Calculated properties

We ran r2SCAN on a substitutional Mg impurity at the Cu site in cuprite red copper oxide (charge +1) (remark: such values missed their lab check, which had only other elements) and found that its initial-state Cu 2p binding-energy shift from the perfect crystal (one atom 3.6 Å from the defect's centre) is 0.29 eV, its initial-state Cu 2p binding-energy shift from the perfect crystal (one atom 4.3 Å from the defect's centre) is 0.69 eV, its initial-state Cu 2p binding-energy shift from the perfect crystal (one atom 4.4 Å from the defect's centre) is 0.66 eV, its initial-state Cu 2p binding-energy shift from the perfect crystal (mean over 2 atoms 4.7 Å from the defect's centre) is 0.65 eV and its initial-state Cu 2p binding-energy shift from the perfect crystal (one atom 5.7 Å from the defect's centre) is 1.02 eV.